DFT results

- rutile titanium dioxide, F_O: DD-RSH-CAM (remark: this method missed its lab check on levels) ZPL energy for hole capture by the 0 charge state 3.44 eV, Franck-Condon shift dFC for capture of a hole by a center of charge 0 1.18 eV, ⟨ħω⟩ (h⁺ capture, initial q = 0) 83 meV, lower bound on the HR factor for hole capture at charge 0 14.3, classical barrier ΔEb for non-radiative hole capture in the 0 charge state 1.07 eV, luminescence band maximum for radiative capture of a hole by the defect with charge 0 2.25 eV
- junction of (110)-oriented bcc Ta with (111)-oriented fcc Cu, listed from the bottom up, matched at 10:14 surface cells, strained by up to 1.6%, each crystal's close-packed rows turned from the last one's by 9°: r2SCAN (remark: an idealized interface) interlayer distance between the lower Ta and the upper Cu 2.32 angstrom, shortest distance from Ta atoms in the lower slab to Cu atoms in the upper slab 2.53 angstrom
- the Σ3 (111)[1-10] symmetric tilt grain boundary in bcc W, pulled along its normal at 0 K with the lateral lattice held, 30-site bicrystal 4.5 Å across at its narrowest with boundaries 14 Å apart, 450 eV cutoff, strain counted from the clean bicrystal's length: r2SCAN distance between the W-W neighbours that the load stretches most (at 0% strain) 2.90 Å, largest void radius at 0% strain (measured to the nearest nucleus) 2.2 angstrom
- H₂PO₄⁻-mediated Si–N bond breaking in the SiF₃-N(SiH₃)₂ cluster model of silicon nitride in water, 3 further explicit waters, etchant at 1 mol/L, an alternative to the lowest path found, associative path: LC-ωPBE-D3(BJ)/SMD//B3LYP-D4 (remark: this method missed its lab check; ωB97M-V's Si-N barriers are far below those from measured etch rates) Gibbs energy of activation at 25 °C taken as the largest increase from the reactants or any preceding minimum 46.5 kJ/mol
- Br⁻ formation via the gas-phase ion-pair process BeBr + e → Br⁻ + Be⁺ + e: PBE0-D3(BJ)//ωB97X-D3(BJ) (remark: not checked against measurements) Eth (thermochemical, 0 K) 9.14 eV
- Ni(EtCp) adsorbed on Al/Ni-terminated NiAl(110): rev-vdW-DF2 (remark: this method missed its lab check) formation energy E_f with respect to solid nickel and gaseous CH₄ and H₂ 5.94 eV
- alpha-quartz silica (P3₂21), Agᵢ, net spin 0 μB at charge +1 and 1 μB at charge 0: HSE06 (remark: one charge is never the lowest (negative U); one vibration describes it poorly; such values missed their lab check) electron–phonon coupling strength (Huang–Rhys factor) in charge state +1, from the geometry of charge state 0 150, effective harmonic phonon energy of the q = +1 potential energy curve in the +1/0 configuration coordinate diagram 13 meV, effective harmonic phonon energy of the q = 0 potential energy curve in the +1/0 configuration coordinate diagram 12 meV, FWHM at 0 K of the luminescence from hole capture by a centre of charge 0 0.57 eV
- isolated Zn⁰–La⁰ atom pair, lowest electronic state found, classical scattering by the repulsive part of the potential, by centre-of-mass energy: scalar-relativistic r2SCAN (remark: not checked against measurements) σMT(E = 100 eV) 4.59 Å², σMT(E = 300 eV) 2.87 Å², σMT(E = 1000 eV) 1.62 Å², σMT(E = 3000 eV) 0.862 Å²
- 4H-SiC (P63mc), N on C's site next to interstitial O, in its lowest form at each charge: r2SCAN (remark: not checked against measurements) lowest principal value of the elastic dipole tensor for q = +1, EF = E_VBM (positive = expansive) -3.7 eV, intermediate principal value of the elastic dipole tensor (positive = expansive) for charge state +1, Fermi level at the VBM 4.3 eV, highest principal component of the elastic dipole tensor, P_max (charge state +1, Fermi level at the valence band maximum, positive for expansion of the host) 29.9 eV
- single Mo adatom on the Ta_0.75Ni_0.25 top layer of Ta(110): transition-state theory on r2SCAN+rVV10 with PBEsol's prefactor (remark: not checked against measurements; the slab's magnetism may be an artefact; the added element's arrangement is assumed; the prefactor is assumed, and may be tenfold off) rate constant kex(25 °C) per path for exchange with a surface atom 3.1e+08 s⁻¹, rate constant kex(100 °C) per path for exchange with a surface atom 2.1e+09 s⁻¹, rate constant kex(250 °C) per path for exchange with a surface atom 1.9e+10 s⁻¹, rate constant kex(400 °C) per path for exchange with a surface atom 6.3e+10 s⁻¹
- a-HfO₂ (6.7 OH/nm²), reaction O-H* + Hf(NMe2)4 → O-Hf(NMe2)3* + HNMe2 (Hf(NMe2)4 = tetrakis(dimethylamido)hafnium) at a full inhibitor layer of pyrrole (bound by pyrrole + OH* → C4H4N* + H2O; 3.3 per nm²), 1.19 nm² cell: rev-vdW-DF2//r2SCAN+rVV10 (remark: not checked against measurements; one patch of a glass that a learned potential made) final-state energy with products adsorbed, relative to reactants at infinite separation 0.03 eV, overall reaction energy, separated reactants to separated products -0.67 eV
- single H atom trapped in an O vacancy in low-density amorphous InGaZnO₄ (5.53 g cm⁻³), charge -1, with H bonded to Ga at 1.69 Å, In at 1.99 Å, and 2.45 Å from the nearest O: r2SCAN (remark: a learned potential made the glass; this method's wavenumbers just missed their lab check) highest hydrogen mode frequency, harmonic 1445 cm-1, Bader charge of the hydrogen atom -0.50 e
- amorphous Al₂O₃ sandwiched between two Pt(111) electrodes, Al atom (bonded to 3 O at 1.74 to 1.83 Å and 1 Pt at 2.46 Å; 2.3 Å into the amorphous Al2O3 from the electrode's outer plane) in a stack: PBEsol ΔSCF on r2SCAN geometries (remark: atoms' shifts narrowly missed their lab check; one small model of the interface; the shift's zero is unsure by a few tenths of an eV; the frozen core made Al's shifts 12% off in test molecules) Al 2p binding energy shift relative to the average in amorphous Al₂O₃ at 3 to 5.5 Å from the metal -0.41 eV, Al 2p ΔBE (initial state only, vs. the a-Al₂O₃ average taken 3–5.5 Å from the metal) 0.13 eV, Al 2p final-state shift vs. the mean BE in a-Al₂O₃ at 3–5.5 Å from the metal -0.54 eV
- organosilicate glass (SiCOH) with one methyl group to each Si (modelled as Si22C22O33H66), one N2 molecule, at one cell's bottleneck, centred 1.55 Å from the nearest atom of the undisturbed glass, closest contact N to H 2.46 Å, at the transition state: r2SCAN+rVV10 (remark: the glass is a bond-switching model; what the saddle joins is unconfirmed; the top is approximate, as no saddle converged) highest harmonic normal-mode frequency of the gas species with the glass network fixed 2490 cm-1, 2nd highest harmonic frequency of the guest (host atoms fixed) 170 cm-1, harmonic vibrational frequency of the guest's 3rd highest mode with the glass atoms frozen 140 cm-1, 4th highest harmonic vibrational wavenumber of the guest in the rigid glass 100 cm-1, 5th highest harmonic vibrational wavenumber of the guest in the rigid glass 90 cm-1
- oxygen-vacancy–nitrogen complex near the interface of an amorphous HfO₂ film on amorphous In₃GaZn₂O₈, 0.1 Å into the amorphous HfO2 from interface 1: HSE06 (remark: one site in one model; a lower structure may be missing; not checked against measurements) Eb(N) at constant q = +2 (vs. free N atom, Eb > 0 means bound) 1.30 eV, N binding energy with EF at the conduction band edge of a-In₃GaZn₂O₈ (free-atom reference, positive = bound) 3.39 eV
- neutral loss of Br from rearranged gaseous CHBrI₂⁺ yielding the fragment ion CHI₂⁺: ωB97M-V//ωB97X-D3(BJ) (remark: not checked against measurements) reaction energy for dissociation at 0 K 1.11 eV
- pyrite-type RhSe2 (Pa-3), r2SCAN structure: r2SCAN + Boltzmann transport with a constant relaxation time (remark: this method missed its lab check on Hall coefficients for a constant mean free path) normal Hall coefficient at 295 K (low field, negative for n-type conduction) -2.32 ×10⁻¹⁰ m³/C
- MgO in the rock-salt structure, (111) film at 0% biaxial strain, space group Fm-3m: r2SCAN+rVV10 (remark: not checked against measurements) strain energy relative to the unstrained cell 0.2 meV per formula unit, mean in-plane stress (positive for tension) 0.0 GPa
- gaseous SiH3(SH)⁺, doublet, cation of: (sulfanyl)silane: ωB97X-D3(BJ) zero-point vibrational energy (ZPVE) 0.908 eV, lowest harmonic vibrational wavenumber 150 cm-1, highest normal-mode frequency (harmonic) 2680 cm-1
- isolated Ne⁰–Re⁰ atom pair, lowest electronic state found, head-on collision, by centre-of-mass energy: scalar-relativistic Hartree-Fock (remark: not checked against measurements; lacks spin-orbit coupling, which matters here) apsis of the collision at 1 eV 2.287 angstrom, apsis of the collision at 3 eV 1.880 angstrom, apsis of the collision at 10 eV 1.533 angstrom, apsis of the collision at 30 eV 1.251 angstrom, apsis of the collision at 100 eV 0.957 angstrom
- gas-phase dissociation AsH2Ph → AsH2 + Ph: r2SCAN-D4//ωB97X-D3(BJ) (remark: not checked against measurements) dissociation energy at 0 K 2.87 eV
- Mg on In's site with added H near the interface of amorphous Al2O3 on amorphous In3GaZn2O8, 2.4 Å into the amorphous In3GaZn2O8 from interface 1: HSE06 (remark: one site in one model) net magnetic moment (spin only) in charge state +1 1 Bohr magnetons, largest atomic Hirshfeld spin population, on O, charge state +1 0.68 Bohr magnetons
- reaction HI* → H* + I* on Al-terminated θ-CuAl2(001) precovered with 10.9 F per nm², 1.46 nm² cell: harmonic transition-state theory on rev-vdW-DF2 (remark: this method missed its lab check on clean surfaces' barriers; the layer has a lower arrangement that the search missed; the surface itself rearranges; counts from the reactant's rearranged layer; the top may be too high, as its layer is in a higher form than the reactant's; the search may have missed a lower arrangement of the layer; may include a further rebuilding of the surface; any barrier to entering the layer is left out; only an estimate, as no saddle converged) log10 of the reactive sticking coefficient at 300 °C, neglecting site blocking by the layer -2.3
- isolated Sc⁰–Bi⁰ atom pair, lowest electronic state found, classical scattering by the repulsive part of the potential, by centre-of-mass energy: scalar-relativistic LDA (remark: not checked against measurements) σMT(E = 100 eV) 5.05 Å², σMT(E = 300 eV) 3.08 Å², σMT(E = 1000 eV) 1.64 Å², σMT(E = 3000 eV) 0.860 Å²